First-principles data

* amorphous SiO2 with 4.1 OH per nm², reaction O-H* + Ru(cymene)(chd) → O-Ru(cymene)(chd·H)* (Ru(cymene)(chd) = (1,3-cyclohexadiene)(p-cymene)ruthenium) at a full inhibitor layer of acetic acid (bound by AcOH + OH* → C2H3O2* + H2O; 3.4 per nm²), 1.45 nm² cell: rev-vdW-DF2//r2SCAN+rVV10 (remark: not checked against measurements; a spectator ligand has slipped on or left its metal; one patch of a glass that a learned potential made; the slab has a lower form) reaction energy from the separated reactants to the adsorbed products 1.23 eV
* reaction MoH2(EtCp)2* + H* → MoH(EtCp)2* + H2* on Mo(110): rev-vdW-DF2 (remark: this method puts whole depositions too far uphill) reaction energy for separately adsorbed reactants and products 0.78 eV
* the reaction O2* → 2 O* on Ru(0001) precovered with 1.9 acac per nm², 1.59 nm² cell, acac: acetylacetonate: optB88-vdW//rev-vdW-DF2 (remark: not checked against measurements; an adsorbed state may be short-lived) reaction energy for separately adsorbed reactants and products -3.20 eV
* the reaction CH3CH2I* → C2H5* + I* on Rh(111): RPBE//rev-vdW-DF2 (remark: not checked against measurements) reaction energy for separately adsorbed reactants and products -1.01 eV